Task: estimate the transition-state theory on r²SCAN+rVV10 (no better than guessing on published processes) result for the initial uptake of MoOCl4 with no inhibitor on H-terminated Si(100)-(2×1) (one H per dimer atom) vs. a-SiO2 (4.1 OH/nm²) (p_precursor = 10 Pa) (remark: this method missed its lab check on sticking probabilities; first steps on ideal surfaces, not a film's selectivity; one patch of a glass that a learned potential made; the limits are for a further step that takes 1 s or no time; the slab has a lower form; this approach missed its lab check on selectivity; uptake on H-terminated Si is rough).
Answer: lower-bound log10 uptake selectivity (rate on H-terminated Si over rate on SiO2) at 250 °C -5.3, lower-bound log10 uptake selectivity (rate on H-terminated Si over rate on SiO2) at 400 °C -4.0, lower-bound log10 uptake selectivity (rate on H-terminated Si over rate on SiO2) at 550 °C -4.2, upper limit of log10 selectivity (ratio of uptake rates) for H-terminated Si over SiO2 at 250 °C -3.3, upper limit of log10 selectivity (ratio of uptake rates) for H-terminated Si over SiO2 at 400 °C -2.6 and upper limit of log10 selectivity (ratio of uptake rates) for H-terminated Si over SiO2 at 550 °C -2.1